Simulation summary

Task: estimate the SCAN result for rhombohedral InGaAl2Se6 (R3, no. 146) (remark: doubtful: it includes the strain energy of another functional's geometry).
Answer: mixing energy relative to GaAlSe3 and InAlSe3 in the R32 structure 2.875 meV/atom